InAsS2 [P-6m2] / PBEsol / V/N 21.8 Å³ per atom
Pd2As [Cmc21], +1.5% biaxial strain in the (001) plane / LDA / electronic density of states near the Fermi level (within about 0.4 eV) 0.390 states/eV per atom
In1 Sb1 Se2 Te1, two-dimensional (2D) nanosheet / PET-OMAD-S (machine-learned potential) / lowest zone-center optical phonon frequency (negative if imaginary) 33.46 cm^-1
fcc ruthenium / PBE / C44 246.1 GPa / polycrystalline Poisson's ratio ν (Hill average) 0.246 / longitudinal wave velocity of the polycrystalline aggregate 6.793 km/s / transverse acoustic velocity vT in polycrystalline form 3.941 km/s / Debye temperature (elastic) 540.8 K; vs lab value: Ru (hcp, P63/mmc): Poisson's ratio 0.25, longitudinal speed of sound 6534 m/s, or 6.534 km/s, transverse speed of sound 3.74 km/s; Ru (hexagonal, P63/mmc): Debye temperature 600 K (approximate)
WMoRu6 [P-6m2], +2% biaxial strain in the (0001) plane / PET-OMat-S (machine-learned potential) / V/N 14.7 Å³ per atom
Co2 Pd1 [P3̄m1] / PBE / formation enthalpy 0.08 eV/atom
ordered Si₀.₅Ge₀.₅ [Pmma], (010) plane strained biaxially by +2% / Tersoff (force field) / strain energy 9.688 meV atom⁻¹ / average of the two in-plane principal stresses (tension taken as positive) 3.543 GPa
Sr2Fe2OS2F2 [I4/mmm] / revTPSS / magnetization M 0.88 μB per atom
NbMo2TaS8 [P-6m2], at 4 GPa / LDA (remark: doubtful) / electronic density of states near the Fermi level (within about 0.4 eV) 0.344 states/eV per atom
Mg1 O2 Sn1 [P4/nmm] / HSE06@PBE / calculated direct band gap 2.384 eV
tetragonal tungsten disilicide, under uniaxial strain of -1.2% in the [110] direction / PBEsol / lowest zone-center optical phonon frequency (negative if imaginary) 258.1 cm^-1
Sb2 Se2 Sn1 Te2, two-dimensional (2D) nanosheet, +0.8% uniaxial strain along the shortest lattice vector / r2SCAN (remark: doubtful) / ionisation energy 4.65 eV